Calculated properties

| crystal | space group | case | functional | result |
|---|---|---|---|---|
| Ag2 Ba1 Ge1 S1 Se3 | P1, no. 1 | under uniaxial strain of -1% in the [100] direction | HSE06 hybrid DFT | longest S–X distance (X = first-shell neighbor) 2.778 Å; mean transverse normal strain 0.295 % |
| herzenbergite (tin(II) sulfide) | - | - | r2SCAN meta-GGA | longest S–X distance (X = first-shell neighbor) 2.641 Å |
| dicopper tin trisulfide | Imm2, no. 44 | biaxially strained by +2% in the (001) plane | r2SCAN meta-GGA | longest S–X distance (X = first-shell neighbor) 2.523 Å; strain perpendicular to the (001) plane -2.581 % |
| Pd1 Pt1 S8 Sn2 | P1̄, no. 2 | biaxially strained by +3.6% in the (100) plane | r²SCAN+D3(BJ) | longest S–X distance (X = first-shell neighbor) 2.603 Å; strain perpendicular to the (100) plane -3.036 % |
| Pb2 S1 Se1 | C2/m, no. 12 | biaxially strained by -1% in the (001) plane | r2SCAN meta-GGA | longest S–X distance (X = first-shell neighbor) 3.019 Å; strain perpendicular to the (001) plane 0.750 % |
| As1 In1 S1 | P2₁/m, no. 11 | under uniaxial strain of +2.4% in the [100] direction | r2SCAN meta-GGA | longest S–X distance (X = first-shell neighbor) 3.073 Å |
| SnPtS2Se2 | C2/m | -1.6% uniaxial strain along [001] | r²SCAN+D3(BJ) | longest S–X distance (X = first-shell neighbor) 2.546 Å; mean transverse normal strain 0.540 % |
| orthorhombic germanium(II) sulfide | - | under uniaxial strain of -1.6% in the [001] direction | r²SCAN+rVV10 | longest S–X distance (X = first-shell neighbor) 2.436 Å; mean transverse normal strain 0.349 % |
| Mg1 S6 V2 | C2/m, no. 12 | biaxially strained by +1.5% in the (001) plane | r2SCAN meta-GGA | longest S–X distance (X = first-shell neighbor) 2.746 Å; strain perpendicular to the (001) plane -1.164 % |
| Cu2SiS2Te | Imm2 | - | r2SCAN meta-GGA | longest S–X distance (X = first-shell neighbor) 2.308 Å |
| Hf1 S4 Se2 Sn2 | Cm, no. 8 | biaxially strained by -1.2% in the (001) plane | r²SCAN+D3(BJ) | longest S–X distance (X = first-shell neighbor) 2.660 Å; strain perpendicular to the (001) plane 0.772 % |
| Al1 Ga1 In2 S4 | Cm, no. 8 | biaxially strained by -0.5% in the (010) plane | r2SCAN meta-GGA | longest S–X distance (X = first-shell neighbor) 2.308 Å; strain perpendicular to the (010) plane 0.195 % |
| Cu3 S2 Ta1 Te2 | Cmm2, no. 35 | under uniaxial strain of -3% in the [010] direction | r2SCAN meta-GGA | longest S–X distance (X = first-shell neighbor) 2.354 Å; mean transverse normal strain 0.563 % |
| germanium(IV) sulfide | Fdd2, no. 43 | under uniaxial strain of -0.8% in the [010] direction | DFT (PBEsol) | longest S–X distance (X = first-shell neighbor) 2.234 Å; mean transverse normal strain 0.095 % |
| Ge4 S2 Se1 Te1 | Cm, no. 8 | at 0.5 gigapascals | DFT (PBEsol) | longest S–X distance (X = first-shell neighbor) 2.567 Å; relative change in volume ΔV/V_0 -1.069 % |
| Ag1 Ba1 La1 S3 | Cmcm, no. 63 | - | HSE06 hybrid DFT | longest S–X distance (X = first-shell neighbor) 3.138 Å |
| As1 S2 Sb2 | C2/m, no. 12 | at 1 gigapascals | r²SCAN+D3(BJ) | longest S–X distance (X = first-shell neighbor) 2.698 Å; relative change in volume ΔV/V_0 -2.882 % |
| Ag1 Cs1 Mg1 S2 | Cmme, no. 67 | biaxially strained by +1.5% in the (010) plane | HSE06 hybrid DFT | longest S–X distance (X = first-shell neighbor) 2.477 Å; strain perpendicular to the (010) plane -0.872 % |
| Hg4 S1 Se3 | Amm2, no. 38 | at 4 gigapascals | r2SCAN meta-GGA | longest S–X distance (X = first-shell neighbor) 2.585 Å; relative change in volume ΔV/V_0 -7.407 % |
| Cd1 Pb2 S3 | Immm, no. 71 | biaxially strained by +0.8% in the (001) plane | r2SCAN meta-GGA | longest S–X distance (X = first-shell neighbor) 3.057 Å; strain perpendicular to the (001) plane -0.628 % |
| lead sulphide | P2₁/m, no. 11 | at 3 gigapascals | r2SCAN meta-GGA | longest S–X distance (X = first-shell neighbor) 3.154 Å; relative change in volume ΔV/V_0 -9.694 % |
| indium(II) sulfide | Pnnm, no. 58 | biaxially strained by -3.6% in the (100) plane | r2SCAN meta-GGA | longest S–X distance (X = first-shell neighbor) 2.528 Å; strain perpendicular to the (100) plane 7.494 % |
| In4SeS3 | Cm | -1% biaxial strain in the (100) plane | r²SCAN+D3(BJ) | longest S–X distance (X = first-shell neighbor) 2.524 Å; strain perpendicular to the (100) plane 0.712 % |
| stibnite-type bismuth trisulfide | - | - | r²SCAN+D3(BJ) | longest S–X distance (X = first-shell neighbor) 2.992 Å |
| Li1 S8 | P1̄, no. 2 | at 4.5 gigapascals | rVV10 | longest S–X distance (X = first-shell neighbor) 1.925 Å; relative change in volume ΔV/V_0 -11.91 % |
| Mg2 O1 S1 | Pmmn, no. 59 | biaxially strained by +0.8% in the (001) plane | r2SCAN meta-GGA | longest S–X distance (X = first-shell neighbor) 2.810 Å; strain perpendicular to the (001) plane -0.498 % |
| Ba2 Ca1 S4 Sr1 | P2/m, no. 10 | under uniaxial strain of +2.25% in the [100] direction | HSE06 hybrid DFT | longest S–X distance (X = first-shell neighbor) 3.201 Å; mean transverse normal strain -0.580 % |
| Hf1 S3 Se1 Zr1 | Pm, no. 6 | under uniaxial strain of -1% in the [001] direction | HSE06+D3 | longest S–X distance (X = first-shell neighbor) 2.559 Å; mean transverse normal strain 0.155 % |
| bismuth oxysulphide | Pnnm, no. 58 | at 4 gigapascals | r2SCAN meta-GGA | longest S–X distance (X = first-shell neighbor) 3.797 Å; relative change in volume ΔV/V_0 -5.700 % |
| Cd4 Hg1 S4 Te1 | Imm2, no. 44 | - | HSE06 hybrid DFT | longest S–X distance (X = first-shell neighbor) 2.578 Å |
| Cd4 S1 Se3 | Pm, no. 6 | biaxially strained by -1.6% in the (001) plane | HSE06 hybrid DFT | longest S–X distance (X = first-shell neighbor) 2.563 Å; strain perpendicular to the (001) plane 1.715 % |
| silver tetrathiophosphate | Pmn2₁, no. 31 | biaxially strained by +0.5% in the (100) plane | r2SCAN meta-GGA | longest S–X distance (X = first-shell neighbor) 2.072 Å; strain perpendicular to the (100) plane -0.546 % |